[r2SCAN+rVV10 with HSE06 band edges] Cmcm ZrSi2(010) on P63mc GaN(10-10) (remark: this method failed a lab check: a barrier's change between two metals on one substrate): n-type SBH = 0.482 eV, p-type SBH = 2.72 eV
[r2SCAN+rVV10 with HSE06 band edges] Rh (001) coating on polar orthorhombic hafnia-structured ZrO2 (210): n-type SBH = 2.29 eV
[r2SCAN+rVV10 with HSE06 band edges] I4/mmm La2BiO2(101) on F-43m ZnS(110) (remark: this method failed a lab check: a barrier's change between two metals on one substrate): n-type SBH = 0.887 eV, p-type SBH = 2.52 eV
[r2SCAN+rVV10 with HSE06 band edges] Pt (100) contact on hexagonal Si3N4 (10-10), fit 3 (remark: this method failed a lab check: a barrier's change between two metals on one substrate): n-type SBH = 3.93 eV, p-type SBH = 1.86 eV
[r2SCAN with HSE06 band edges] Si (111) covered by W: n-type SBH = 0.542 eV, p-type SBH = 0.577 eV [measured: W on Si: Schottky barrier for electrons 0.66 eV (n-type, approximate value), Schottky barrier for holes 0.45 eV (300 K)]
[r2SCAN+rVV10 with HSE06 band edges] bcc W (110) contact on MoO3 (100) (remark: this method failed a lab check: a barrier's change between two metals on one substrate): n-type SBH = 0.135 eV, p-type SBH = 3.07 eV
[r2SCAN+rVV10 with HSE06 band edges] hexagonal NbN (10-10) contact on 4H SiC (10-10) (remark: this method failed a lab check: a barrier's change between two metals on one substrate): n-type SBH = 1.18 eV, p-type SBH = 1.96 eV
[r2SCAN+rVV10 with HSE06 band edges] single-layer PtSe2 contacted by Cu3Au (111) (remark: this method failed a lab check: a barrier's change between two contacts, against spectra): n-type SBH = 0.837 eV, p-type SBH = 0.904 eV